Calculated properties

Formula  Space group  Case  Functional  Result
W2N  P63/mmc  +1.6% biaxial strain in the (0001) plane  r²SCAN  density of states within about 0.2 eV of the Fermi level 0.637 states/eV per atom; energy relative to the unstrained cell 14.23 meV/atom; mean in-plane stress, positive in tension 11.42 GPa
Ti4TaAg3Al2  P4mm  -  AM05  density of states within about 0.2 eV of the Fermi level 1.056 states/eV per atom
IrNiSi4  R-3m  -  GGA-PBEsol  resistivity times mean free path, ρλ (in the basal plane) 16.31 10⁻¹⁶ Ω m²; resistivity times mean free path, ρλ (along c) 18.18 10⁻¹⁶ Ω m²; Poisson's ratio (Hill average) 0.382; longitudinal speed of sound in a polycrystal 5.777 km/s; transverse speed of sound in a polycrystal 2.527 km/s; elastic Debye temperature 351.2 K
AgPtSb  F-43m  -  PET-MAD-S 1.6 (machine-learned potential)  longitudinal speed of sound in a polycrystal 3.588 km/s; transverse speed of sound in a polycrystal 1.011 km/s; elastic Debye temperature 124.4 K
ScRhCuMg  F-43m  -  LAK  calculated band gap 0.00 eV
Cd2YBiO6  R3  -  r²SCAN  electron effective mass 0.29 m_e
LiCd2InTe4  I-42m  -  N12  elastic constant C33 43.17 GPa; elastic constant C44 18.12 GPa; Poisson's ratio (Hill average) 0.315; longitudinal speed of sound in a polycrystal 3.026 km/s; transverse speed of sound in a polycrystal 1.573 km/s; elastic Debye temperature 162.2 K
In6As5N  P31m  +0.5% biaxial strain in the (10-10) plane  r²SCAN  lattice constant c 6.880 Å; density 5.742 g/cm³; mean distance to the nearest neighbour 2.446 Å; shortest distance from As to its first shell of neighbours 2.603 Å; longest distance from As to its first shell of neighbours 2.703 Å; strain normal to the (10-10) plane -0.424 %